DFT results

## wurtzite gallium nitride (space group P6$_{3}$mc), point defect Fe$_{i}$, charge +2, spin 2, about Cs symmetry, nucleus: Ga with 4 N at 1.85 to 2.07 Å and 1 Fe at 2.40 Å, 2.4 Å from the atom with the most spin, mean of 2 alike
PBEsol on HSE06 geometries results
⁶⁹Ga quadrupole coupling constant: -45.7 MHz
integrated spin magnetization in the atom's Voronoi volume: 0.004 electrons